We ran transition-state theory on HSE06-D3(BJ)//r2SCAN+rVV10 (no better than guessing on published processes) on the initial uptake of SiHCl3 with no inhibitor on Si(100)-(2×1):Cl with one Cl per dimer atom versus amorphous SiO$_{2}$ with 4.1 OH nm⁻² (under 10 Pa of precursor) (remark: r2SCAN+rVV10 missed its lab check on sticking probabilities; first steps on ideal surfaces, not a film's selectivity; one patch of a glass that a learned potential made; the limits are for a further step that takes 1 s or no time; the slab has a lower form; this approach missed its lab check on selectivity; uptake on Cl-terminated Si may be too high) and found that its lower limit on log10 of the uptake rate on Cl-terminated Si normalized to that on SiO$_{2}$ at 400 °C is -23.1, its lower limit on log10 of the uptake rate on Cl-terminated Si normalized to that on SiO$_{2}$ at 500 °C is -21.6, its lower limit on log10 of the uptake rate on Cl-terminated Si normalized to that on SiO$_{2}$ at 600 °C is -20.5, its upper bound on log10 of the ratio of the uptake rate on Cl-terminated Si to that on SiO$_{2}$ at 400 °C is -9.6, its upper bound on log10 of the ratio of the uptake rate on Cl-terminated Si to that on SiO$_{2}$ at 500 °C is -8.1 and its upper bound on log10 of the ratio of the uptake rate on Cl-terminated Si to that on SiO$_{2}$ at 600 °C is -7.0.